C8H5NiS5 in P21, at 3 GPa
functional: PBEsol+DMFT
largest screened d-shell local moment in the paramagnetic phase: 0.116 μB
maximum short-time (τ = 0) d-shell moment: 0.948 μB
effective mass enhancement: 1.068

Y2PdMn3Ga4 in P-4m2
functional: PBEsol+DMFT
largest screened d-shell local moment in the paramagnetic phase: 3.435 μB
maximum short-time (τ = 0) d-shell moment: 3.607 μB

orthorhombic BaCu3O4 in Cmmm, [100] axis strained uniaxially by -0.75%
functional: PBEsol+DMFT
largest screened d-shell local moment in the paramagnetic phase: 0.444 μB
maximum short-time (τ = 0) d-shell moment: 0.905 μB
effective mass enhancement: 3.007

orthorhombic VWB2 in Amm2
functional: PBEsol+DMFT
largest screened d-shell local moment in the paramagnetic phase: 0.108 μB
maximum short-time (τ = 0) d-shell moment: 1.751 μB
effective mass enhancement: 1.122

Fe3Co3PdNi5 in Pmm2, at 16 GPa
functional: PBEsol+DMFT
largest screened d-shell local moment in the paramagnetic phase: 2.376 μB
maximum short-time (τ = 0) d-shell moment: 2.650 μB

orthorhombic TiNb2Mo3 in Cmmm, biaxially strained by +1.5% in the (010) plane, cell otherwise fixed
functional: PBEsol+DMFT
largest screened d-shell local moment in the paramagnetic phase: 0.162 μB
maximum short-time (τ = 0) d-shell moment: 1.777 μB
effective mass enhancement: 1.137

monoclinic CoPtAl2 in P2_1
functional: PBEsol+DMFT
largest screened d-shell local moment in the paramagnetic phase: 0.424 μB
maximum short-time (τ = 0) d-shell moment: 1.386 μB
effective mass enhancement: 1.574

tetragonal TiCoNi2 in P4/mmm, (001) plane strained biaxially by +1%
functional: PBEsol+DMFT
largest screened d-shell local moment in the paramagnetic phase: 0.328 μB
maximum short-time (τ = 0) d-shell moment: 1.615 μB
effective mass enhancement: 1.561

orthorhombic NiPt3Te4 in Fmmm
functional: PBEsol+DMFT
largest screened d-shell local moment in the paramagnetic phase: 0.229 μB
maximum short-time (τ = 0) d-shell moment: 0.939 μB
effective mass enhancement: 1.274

rhombohedral VRu5ZrN7 in R3m
functional: PBEsol+DMFT
largest screened d-shell local moment in the paramagnetic phase: 0.290 μB
maximum short-time (τ = 0) d-shell moment: 1.536 μB
effective mass enhancement: 1.294

monoclinic CuV2Se4 in C2/m
functional: PBEsol+DMFT
largest screened d-shell local moment in the paramagnetic phase: 0.845 μB
maximum short-time (τ = 0) d-shell moment: 2.013 μB
effective mass enhancement: 1.766

monoclinic In2Ti2O7 in C2/m
functional: PBEsol+DMFT
largest screened d-shell local moment in the paramagnetic phase: 0.010 μB
maximum short-time (τ = 0) d-shell moment: 1.195 μB

Pt4CoAl5 in P4/mmm
functional: PBEsol+DMFT
largest screened d-shell local moment in the paramagnetic phase: 0.365 μB
maximum short-time (τ = 0) d-shell moment: 1.357 μB
effective mass enhancement: 1.316

tetragonal CoAg6Al in P4/mmm, biaxially strained by +2.25% in the (001) plane, cell otherwise fixed
functional: PBEsol+DMFT
largest screened d-shell local moment in the paramagnetic phase: 1.804 μB
maximum short-time (τ = 0) d-shell moment: 1.921 μB

orthorhombic NiSi2P3 in Imm2, uniaxially strained by +3% along [001], zero transverse strain
functional: PBEsol+DMFT
largest screened d-shell local moment in the paramagnetic phase: 0.089 μB
maximum short-time (τ = 0) d-shell moment: 0.986 μB
effective mass enhancement: 1.294

rhombohedral Ba3NiO4 in R-3c, (0001) plane strained biaxially by +0.5%
functional: PBEsol+DMFT
largest screened d-shell local moment in the paramagnetic phase: 1.876 μB
maximum short-time (τ = 0) d-shell moment: 1.921 μB